ωB97X-D3(BJ) run on gaseous V(NMe2)4, name: tetrakis(dimethylamido)vanadium finished: Hirshfeld charge on the V atom = 0.43 e, Hirshfeld charge on each dimethylamido ligand = -0.11 e, Hirshfeld spin population on the V atom = 1.00, Hirshfeld spin population on each dimethylamido ligand = 0.00
ωB97X-D3(BJ) run on gaseous V(CF3)Cl3, name: trichloro(trifluoromethyl)vanadium finished: Hirshfeld charge on the V atom = 0.34 e, Hirshfeld charge on the trifluoromethyl ligand = -0.10 e, least positive Hirshfeld charge on one Cl atom = -0.09 e, most positive Hirshfeld charge on one Cl atom = -0.05 e, Hirshfeld spin population on the V atom = 0.97, Hirshfeld spin population on the trifluoromethyl ligand = -0.03
ωB97X-D3(BJ) run on gaseous VBr2⁻, quintet, anion of: vanadium dibromide finished: Hirshfeld charge on the V atom = -0.10 e, Hirshfeld charge on each Br atom = -0.45 e, Hirshfeld spin population on the V atom = 3.85, Hirshfeld spin population on each Br atom = 0.08
ωB97X-D3(BJ) run on gaseous VMe⁻, quartet, anion of: methylvanadium finished: Hirshfeld charge on the V atom = -0.55 e, Hirshfeld charge on the methyl ligand = -0.45 e, Hirshfeld spin population on the V atom = 2.98, Hirshfeld spin population on the methyl ligand = 0.02
ωB97X-D3(BJ) run on gaseous VCl3(NCO)⁻, triplet, anion of: trichloro(isocyanato)vanadium finished: Hirshfeld charge on the V atom = 0.32 e, Hirshfeld charge on each Cl atom = -0.30 e, Hirshfeld charge on the isocyanato ligand = -0.43 e, Hirshfeld spin population on the V atom = 1.79, Hirshfeld spin population on each Cl atom = 0.05, Hirshfeld spin population on the isocyanato ligand = 0.07
ωB97X-D3(BJ) run on gaseous VO(OH)3⁻, doublet, anion of: trihydroxooxovanadium finished: Hirshfeld charge on the V atom = 0.40 e, Hirshfeld charge on the lone O on the central V = -0.47 e, least positive Hirshfeld charge on one hydroxo ligand = -0.32 e, most positive Hirshfeld charge on one hydroxo ligand = -0.29 e, Hirshfeld spin population on the V atom = 0.96, Hirshfeld spin population on the lone O on the central V = -0.05
ωB97X-D3(BJ) run on gaseous VO(OiPr)⁻, quartet, anion of: isopropoxooxovanadium finished: Hirshfeld charge on the V atom = -0.04 e, Hirshfeld charge on the lone O on the central V = -0.56 e, Hirshfeld charge on the isopropoxo ligand = -0.40 e, Hirshfeld spin population on the V atom = 3.02, Hirshfeld spin population on the lone O on the central V = -0.08, Hirshfeld spin population on the isopropoxo ligand = 0.06